First-principles data

[GGA-PBE] Cs2Au2Hg (space group I4/mmm): D_calc = 5.50 g/cm³, E_hull (compound itself excluded from the hull) = 64 meV atom⁻¹, atomization energy per atom = 1.77 eV/atom
[GGA-PBE] Cs3Ag3As2 (space group R-3m): V/N = 35 Å3/atom
[r²SCAN] RbAgSe (space group P4/nmm): V/N = 28 Å3/atom
[PBEsol+DMFT at 600 K] RbPdCrF6 (space group F-43m), double counting: following, kelvin: 600: proportion of states on the magnetic ions at the poorer edge of the DMFT band gap, defined as 0 if the gap is absent or set by a broad band = 30 %
[GGA-PBE] Cr2TiO6 (space group C2/c): net magnetization = 0.4 Bohr magnetons per atom
[PBEsol+DMFT at 600 K with a fixed double counting] KCo2In9 (space group P6/mmm), double counting: fixed, kelvin: 600: proportion of states on the magnetic ions at the poorer edge of the DMFT band gap, defined as 0 if the gap is absent or set by a broad band = 0.0 %
[GGA-PBE] CuZn2AlS4 (space group I-4): net magnetization = 0.0 Bohr magnetons per atom
[GGA-PBE] Sr5In3 (space group I4/mcm): D_calc = 4.06 g/cm³, E_hull (compound itself excluded from the hull) = 9 meV atom⁻¹, atomization energy per atom = 2.23 eV/atom, density of states at the Fermi level = 0.97 per eV per atom